First-principles data

PBEsol0 gives Mn₂SeSO₈ [Amm2] a net magnetic moment of 0.83 μB per atom.

BEEF-vdW predicts that tetragonal ZrWCoSi<sub>2</sub>(100) surface [#119] (5.6 Å thick film) has a net magnetic moment of 0.08 μB per atom.

r²SCAN gives monoclinic Co<sub>2</sub>Pt(100) surface [#12] (3.9 Å thick film) a net magnetic moment of 1.58 μB per atom.

HSE06 predicts that a (001) film of IrNiO4 (about 10 Å thick (on the ordered crystal's own axes), with N for the outermost O) has a net magnetic moment of 0.17 μB per atom.

HSE06 predicts that trigonal Rh<sub>2</sub>Co(10-10) surface [#164] (9.1 Å thick film) has a net magnetic moment of 1.02 μB per atom.

PBEsol+SOC gives rhombohedral CsEuS<sub>2</sub>(11-20) surface [#166] (4.1 Å thick film) a net magnetic moment of 1.49 μB per atom.

optB86b-vdW gives an atomically thin sheet of monoclinic V<sub>2</sub>MnBr<sub>6</sub> [#12] (number of layers: 1) (remark: not the ground state) a net magnetic moment of 1.22 μB per atom.

PBEsol predicts that orthorhombic BaEuH<sub>2</sub>Cl<sub>2</sub> [#74] has a net magnetic moment of 1.17 μB per atom.

HSEsol predicts that monoclinic Ni<sub>2</sub>Cu(001) surface [#15] (10.1 Å thick film) (remark: doubtful: the cells may be in different spin or electronic states, so their differences needn't come from the stated change) has a net magnetic moment of 0.58 μB per atom.

PBEsol predicts that rhombohedral Ta<sub>2</sub>Nb<sub>5</sub>Co<sub>6</sub>(10-11) surface [#166] (4.2 Å thick film) has a net magnetic moment of 0.17 μB per atom.

PBEsol gives the (110) surface of MgMnBi2S4Br2 [C2/m] (11.1 Å film) (remark: not the ground state) a net magnetic moment of 0.50 μB per atom.

PBEsol gives trigonal Sr<sub>3</sub>Mn<sub>2</sub>NiO<sub>9</sub> [#164] a net magnetic moment of 0.40 μB per atom.

PBEsol+SOC predicts that monoclinic HoH<sub>2</sub>O<sub>2</sub>Cl(010) surface [#11] (3.6 Å thick film) has a net magnetic moment of 0.65 μB per atom.

r²SCAN gives rhombohedral FrOsF<sub>6</sub>(11-20) surface [#148] (8.1 Å thick film) a net magnetic moment of 0.38 μB per atom.

HSE06+D3(BJ) predicts that GdTe3 [Cmcm] has a net magnetic moment of 1.75 μB per atom.

HISS gives the (010) surface of Na2AuCoO4 [Amm2] (3.6 Å film) (remark: not the ground state) a net magnetic moment of 0.25 μB per atom.

PBEsol gives Co4Pt6Ni2Cu3Au [P1] a net magnetic moment of 0.61 μB per atom.

OFR2 gives monoclinic Li<sub>2</sub>MnTeO<sub>6</sub> [#5] a net magnetic moment of 0.30 μB per atom.

r²SCAN gives tetragonal MnFeAl(110) surface [#129] (7.9 Å thick film) (remark: doubtful: the cell isn't fully relaxed) a net magnetic moment of 1.99 μB per atom.

r²SCAN predicts that Co2AlSi [Fm-3m] has a net magnetic moment of 0.31 μB per atom.

HSE06 gives trigonal WTi<sub>2</sub>O<sub>6</sub>(10-10) surface [#162] (17.2 Å thick film) a net magnetic moment of 0.22 μB per atom.

PBEsol gives tetragonal TiFePt<sub>2</sub>(100) surface [#139] (5.8 Å thick film) (remark: doubtful) a net magnetic moment of 0.54 μB per atom.

PBEsol predicts that triclinic Fe<sub>2</sub>Co<sub>3</sub>Ni<sub>3</sub> [#2] has a net magnetic moment of 1.45 μB per atom.

HSE12s gives tetragonal HfZr<sub>3</sub>VN<sub>5</sub>(110) surface [#107] (6.7 Å thick film) (remark: not the ground state) a net magnetic moment of 0.18 μB per atom.

r²SCAN predicts that the (101) surface of MnCo4Al5 [P4/mmm] (11.1 Å film) (remark: doubtful) has a net magnetic moment of 0.48 μB per atom.

PBEsol gives monoclinic ordered Y<sub>2</sub>Co<sub>2</sub>In<sub>0.5</sub>Ga<sub>0.5</sub> [#5] a net magnetic moment of 0.10 μB per atom.

LDA+U gives the (110) facet of monoclinic Co<sub>2</sub>P<sub>2</sub>O<sub>7</sub> (dicobalt diphosphate) [#12] (5.0 Å thick film) a net magnetic moment of 0.55 μB per atom.

PBEsol gives monoclinic PrRuSi<sub>2</sub>(010) surface [#11] (4.1 Å thick film) a net magnetic moment of 0.56 μB per atom.

r²SCAN gives a (100)-oriented film of ordered Mg<sub>0.25</sub>Zn<sub>0.75</sub>O (about 11 Å thick, with copper in place of the outermost zinc) a net magnetic moment of 0.13 μB per atom.

r²SCAN predicts that tetragonal HfTa<sub>2</sub>Mn<sub>3</sub>(110) surface [#123] (6.5 Å thick film) has a net magnetic moment of 0.80 μB per atom.

HSE12s gives tetragonal Co<sub>2</sub>NiCu(100) surface [#119] (7.0 Å thick film) a net magnetic moment of 1.25 μB per atom.

HSE06+D3(BJ) gives an atomically thin sheet of orthorhombic VTe<sub>5</sub> [#63] (2L) a net magnetic moment of 0.17 μB per atom.